## Cu2Sb-type MnAlGe (space group P4/nmm), -1% biaxial strain in the (110) plane
MACE-MPA-0 (machine-learned potential) results
remark: without LO-TO splitting
highest zone-center phonon: 309 cm-1

## BaMn2Sb2 (space group I4/mmm, no. 139), uniaxial [100] strain of +1%
MACE-MPA-0 (machine-learned potential) results
remark: not the ground state
volume: 26.3 Å³/atom

## In2Ga3As4Sb (space group Cm, no. 8)
MACE-MPA-0 (machine-learned potential) results
shear modulus (Hill average): 24.66 GPa
Young's modulus (Hill average): 63.92 GPa
Poisson's ratio (Hill average): 0.296
Vickers hardness (empirical estimate): 3.723 GPa
longitudinal speed of sound in a polycrystal: 4.028 km/s
transverse speed of sound in a polycrystal: 2.167 km/s

## VSnS2Se2 (space group P-3m1, no. 164), (0001) biaxial strain, ε = -1%
rVV10 results
magnetic moment: 0.17 μB/atom

## HfTiMo2 (space group Fm-3m, no. 225)
SCAN results
calculated band gap: 0.00 eV

## Ti2SnAsTe2 (space group P-4m2, no. 115)
HSE06+D3(BJ) results
calculated band gap: 0.00 eV

## Ba2ZnGe (space group Fm-3m, no. 225)
SevenNet-0 (machine-learned potential) results
lowest optical phonon at the zone centre (negative if imaginary): 36.93 cm⁻¹

## CrGeF6 (space group R-3, no. 148)
HSE06 results
hole mass (harmonic mean over directions): 2.379 m_e
largest spin moment on one atom: 3.684 μB

## In4Se3S (space group R3m, no. 160), (0001) biaxial strain, ε = +2%
HSE06+D3(BJ) results
remark: without LO-TO splitting
highest zone-center phonon: 263 cm-1

## NiSn2 (space group Fm-3m, no. 225)
r²SCAN results
remark: doubtful
mean Fermi velocity: 9.038 10⁵ m/s

## Al4AsP3 (space group P3m1)
LDA results
lowest optical phonon at the zone centre (negative if imaginary): 68.63 cm⁻¹

## Na3N (space group Pm-3m, no. 221)
HISS results
remark: without LO-TO splitting
highest zone-center phonon: 398 cm-1

## BaAu3Si (space group I4mm, no. 107)
SevenNet-l3i5 (machine-learned potential) results
lowest optical phonon at the zone centre (negative if imaginary): 22.85 cm⁻¹

## RbAlPH (space group P63mc, no. 186), +3% (0001) biaxial strain, out-of-plane dimension fixed
HSE06 results
calculated smallest direct gap: 3.249 eV
energy relative to the unstrained cell: 14.31 meV/atom
mean in-plane stress, positive in tension: 3.292 GPa

## MgCN2 (space group P63/mmc, no. 194), uniaxially strained by -3.6% along [1-100], zero transverse strain
LDA results
calculated band gap: 3.38 eV

## K2CdGeO4 (space group I-4)
BEEF-vdW results
remark: doubtful
hole mass (harmonic mean over directions): 6.221 m_e

## KInI2 (space group R3m, no. 160)
HSE06 results
volume: 45.2 Å³/atom

## CaCuSi2 (space group P63/mmc)
HSE06 results
calculated band gap: 0.00 eV

## BaPbF4 (space group P4/mmm, no. 123)
GGA-PBEsol results
formation energy: -3.12 eV/atom

## LuSc5N6 (space group P-3m1)
GGA-PBEsol results
formation energy: -2.04 eV/atom

## HfGe2 (space group P6222, no. 180)
r²SCAN results
calculated band gap: 0.00 eV
experiment: HfGe2 (Cmcm): band gap = 0 eV (a metal, no gap)

## CsKNa2Te2 (space group P4mm, no. 99)
DD-RSH-CAM results
calculated smallest direct gap: 3.353 eV

## SrAgO2 (space group C2/m, no. 12)
r2SCAN+D4 results
remark: doubtful
mean electronic relative permittivity: 9.281
long-wavelength refractive index (mean over directions): 3.046

## Ba2TiPbO6 (space group Amm2, no. 38)
r²SCAN results
formation energy: -2.68 eV/atom

## Li5In4 (space group P-3m1, no. 164)
MACE-MPA-0 (machine-learned potential) results
formation energy: -0.29 eV/atom

## ZnAlAsS (space group R3m)
GGA-PBEsol results
formation energy: -0.62 eV/atom

## AgBa2TlI6 (space group R3, no. 146)
r²SCAN results
volume: 46.9 Å³/atom

## Sr4Zn (space group I4/m, no. 87)
PET-OMAD-S (machine-learned potential) results
elastic constant C44: 9.09 GPa
Poisson's ratio (Hill average): 0.327

## LaZrN2 (space group R-3m), on the lattice of YZrN2
GGA-PBEsol results
density of states within about 0.2 eV of the Fermi level: 0.229 states/eV per atom
mean Fermi velocity: 8.198 10⁵ m/s
Drude plasma energy (mean over directions): 5.844 eV
Drude plasma energy (in the basal plane): 5.599 eV
Drude plasma energy (along c): 6.305 eV
resistivity times mean free path, ρλ (mean over directions): 12.44 10⁻¹⁶ Ω m²

## KLiZrF6 (space group P312)
LDA results
remark: doubtful: it includes the strain energy of another functional's geometry
formation energy: -3.58 eV/atom

## TiMoWAl (space group P4mm)
BEEF-vdW results
lowest optical phonon at the zone centre (negative if imaginary): 173.8 cm⁻¹

## Ti2TaMo3 (space group P4mm, no. 99)
TM results
density of states within about 0.2 eV of the Fermi level: 1.157 states/eV per atom